At the hybrid DFT (HSE06) level, an In_{Sn}-Ga_{Sn} pair in cassiterite (O2Sn) (charge -1, spin 1/2, about Cs symmetry, nucleus: Sn with 6 O at 2.04 to 2.07 Å, 4.78 Å from the atom with the most spin) (remark: the isotropic part lacks core polarization) shows an isotropic ¹¹⁹Sn hyperfine coupling constant A_iso of 13.7 MHz and an anisotropic ¹¹⁹Sn hyperfine coupling constant b (A∥ = a + 2b) of 0.41 MHz.
According to r²SCAN+rVV10//rev-vdW-DF2, MoH2Cp2 adsorbed on Mo(110) precovered with 11.4 NH per nm² (1.75 nm² cell) (remark: the same calculation in rev-vdW-DF2 missed its lab check on clean surfaces; it may split as it lands; an adsorbate's ring lies on the surface, and has nearly left its metal; an adsorbed state may be short-lived; it binds differently on the clean surface) has an adsorption energy difference from the bare surface (positive if weaker) of 4.08 eV.
According to B3LYP-D4/C-PCM, the second intermediate (Int2) in aqueous OH⁻ cleavage of the Si-Si bond in the Si(SiH3)(OH)2-SiH3 silicon cluster model (4 further explicit waters, etchant at 1 mol/L, associative path; at this point: with the bond broken and a new group on the center) has a distance between the central Si and the leaving Si of 4.239 Å.
At the LDA on r²SCAN+rVV10 geometries level, a Pbcn TiO2 (110) slab model (α-PbO2 prototype, 4 cation layers, no substrate) (indexed on a 4.5 × 5.5 × 4.9 Å cell, with 2 HF taken up on each face per 35 Å² cell) (remark: not checked against measurements; these methods wrongly put other TiO2 phases below rutile) shows a ΔE vs. bulk rutile (P42/mnm) + free HF at 0 K of -185.4 meV per cation and an excess energy of the underlying bulk polymorph over bulk rutile (P42/mnm) of -28.2 meV per cation.
At the rev-vdW-DF2 level, a bilayer of WSiGeN4 (N-Ge-N-W-N-Si-N from the bottom) on WSiGeN4 (N-Si-N-W-N-Ge-N from the bottom) in AbBcBbA AcCbCcA stacking (sites lettered from the bottom, anions in capitals) (remark: not checked against measurements) shows an energy relative to AbBcBbA BaAcAaB stacking of 71.11 meV per unit cell and a vertical separation between the closest atomic planes of neighboring layers of 3.400 Å.
According to r²SCAN ΔSCF on r²SCAN+rVV10 geometries, a surface Hf atom (bonded to 5 O, and to Cl of the adsorbate; 0.9 Å below the adsorbate-free surface's top heavy atom) beside intact adsorbed Si2Cl6 on pristine monoclinic HfO2(001) (coverage 0.95 per nm²) (remark: its lab check passed, but had no case like this; the surface is metastable, as it has a lower form; at best metastable, as a reacted form is lower; less sure for a transition metal in a compound) has a binding energy offset of the hafnium 4f7/2 photoemission peak from the substrate's own peak of 0.15 eV, a ΔBE_initial(Hf 4f7/2) vs. substrate peak of 0.08 eV and a Hf 4f7/2 final-state shift vs. the substrate line of 0.07 eV.
At the r²SCAN+rVV10 level, TiO2-terminated tetragonal SrTiO3(001), initially clean, with 5.0 HBr nm⁻² adsorbed (1.21 nm² cell) (remark: a rebuilt layer, which a real surface needn't reach) shows an initial mean Bader charge of surface Ti later bonded to 1 added Br of 2.29 e, an avg. Bader partial charge, surface Ti carrying 1 added Br, after modification of 2.26 e, a mean d(Ti–O) of intact back bonds, pre-modification, surface Ti receiving 1 added Br of 1.923 Å and an avg. Ti-O back bond length, modified surface, intact bonds, surface Ti with 1 added Br of 1.953 Å.
According to ωB97M-V/SMD//B3LYP-D4 with no outer waters, the [Ce(C2H6O2)(H2O)6]3+ cation in aqueous media (distorted square antiprismatic, doublet, ligand bound by 2 alcohol OH, protonated at coordinated alcohol O ×2; ligand, in any protonation state: ethylene glycol) has a partial charge on Ce from IAO population analysis of 1.58 e, an intrinsic atomic orbital charge on the ethylene glycol ligand of 0.35 e, an average IAO charge per water ligand of 0.18 e, a charge of the most positive hydrogen atom in the intrinsic atomic orbital basis of 0.433 e and a spin density condensed to the cerium atom of 1.00.
According to harmonic transition-state theory on optB88-vdW//rev-vdW-DF2, the reaction AlH2(hfac)* → AlH(hfac)* + H* on Al/Cu-terminated η2-CuAl(001) (axes b < c < a) (hfac: hexafluoroacetylacetonate) (remark: the same calculation in rev-vdW-DF2 missed its lab check on barriers) has a 200 °C forward rate constant, log10(k/s⁻¹) of 7.6, a 300 °C forward rate constant, log10(k/s⁻¹) of 8.6, a 400 °C forward rate constant, log10(k/s⁻¹) of 9.3, a log10 of the reverse rate constant in s⁻¹ at 300 °C, per site at unit coverages of 8.5 and a log10 of the reactive sticking coefficient at 300 °C of 0.0.
According to DFT-PBEsol, the band of the rock of SiH2 bonded to two O (mixed with the skeletal bend at SiH2 bonded to two O; one mode per cell) at the reacting site after the step O-H* + O-SiH2(NHtBu)* → (O)2SiH2* + tBuNH2 (earlier: SiH2(NHtBu)2 binds at O-H and loses NHtBu as tBuNH2) on amorphous InGaZnO4 with 6.9 OH per nm² (1.2 nm² cell) (remark: not checked against measurements; one small patch, and a learned potential made the glass; the product may have lower forms) has an infrared intensity I⊥ (per cell, field perpendicular to the surface plane) of 24 km/mol.
According to hybrid DFT (HSE06), near-interface C interstitial in the nitrided SiO2/4H-SiC(11-20) stack (2.3 Å into the 4H-SiC from interface 2, bonded to 1 C + 1 N + 1 Si at charge +2, bonded to 4 Si at charge -1) (remark: one site in one model; one charge is only metastable; the defect moves or rebonds away from this site; its depth differs with its charge; this method missed its lab check; includes rebonding) has a vertical charge transition level (charge +2 to +1) above the valence-band maximum of 4H-SiC of 1.83 eV, an E_rel (q: +2 → +1, after the vertical transition) of 2.07 eV and a configuration coordinate displacement ΔQ for the +2/+1 transition of 17.9 amu^½ Å.
According to transition-state theory with Eckart tunneling on PW6B95-D3(BJ)//ωB97X-D3(BJ) (ωB97X-V for some structures), the gas-phase reaction WCl5 + cyclo[OSiH2OSiH2OSiH2OSiH2] → W(OSiH2OSiH2OSiH2OSiH2Cl)Cl4 (second reactant: a molecular model of a siloxane ring of four Si; surface modeled: silica) (remark: not checked against measurements; strong spin-orbit coupling is left out) has a decadic logarithm of the reaction rate constant in cm³ per molecule per second at 100 °C in the high-pressure limit of -19.0, a decadic logarithm of the reaction rate constant in cm³ per molecule per second at 200 °C in the high-pressure limit of -18.4, a decadic logarithm of the reaction rate constant in cm³ per molecule per second at 300 °C in the high-pressure limit of -17.9 and a decadic logarithm of the reaction rate constant in cm³ per molecule per second at 400 °C in the high-pressure limit of -17.5.